| compound | system | method | remark | result |
|---|---|---|---|---|
| a-InGaZnO4 at a low density of 5.24 g/cm³ | O atom (neighbours Ga at 1.83 Å (which has 3 O), Ga at 1.86 Å (5 O), Zn at 1.99 Å (5 O); 2.77 Å from the defect) at an O vacancy with one H 2.5 Å away (charge 0; as H on metal; the missing O was bonded to 1 Ga and 2 Zn; the metals nearest to the vacant site are Ga at 1.7 Å, Zn at 1.8 Å, Zn at 2.2 Å, Ga at 3.5 Å and Zn at 3.6 Å) | HSE06 on r2SCAN geometries | a learned potential made the glass; this form is never the stable one in HSE06 | net s spin on the atom (in its PAW sphere) 0.005 electrons; net p spin on the atom (in its PAW sphere) 0.057 electrons |
| amorphous oxide with a metal composition of In:Ga:Zn = 1:3:6 | In atom (neighbours O at 2.08, 2.21, 2.25, 2.26 and 2.53 Å; nearest metal Zn at 2.81 Å; 1.16 Å from the defect) with the most spin in its sphere at an O vacancy with one H 2.8 Å away (charge 0; as H on metal; the missing O was bonded to 2 In, 1 Ga and 1 Zn; the metals nearest to the vacant site are In at 1.2 Å, Zn at 1.9 Å, Ga at 2.5 Å, In at 3.2 Å and Zn at 3.4 Å) | HSE06 on r2SCAN geometries | a learned potential made the glass; it may ionize in a larger cell; this form is never the stable one in HSE06 | net s spin on the atom (in its PAW sphere) 0.164 electrons; net p spin on the atom (in its PAW sphere) 0.066 electrons; net d spin on the atom (in its PAW sphere) 0.006 electrons |